AlF₃ (P4/nmm) by r²SCAN => percent a-axis strain at 1% volumetric strain 0.33, percentage change in lattice constant c for a volume change of 1% 0.34
In₂Zr (I4₁/amd) by r²SCAN => percent a-axis strain at 1% volumetric strain 0.33, percentage change in lattice constant c for a volume change of 1% 0.35
LiNbO3-type ScFeO₃ by r2SCAN+U => percent a-axis strain at 1% volumetric strain 0.27, percentage change in lattice constant c for a volume change of 1% 0.47
Pt₂CsSe₃ (R3̄m) by r2SCAN+rVV10 => percent a-axis strain at 1% volumetric strain 0.14, percentage change in lattice constant c for a volume change of 1% 0.71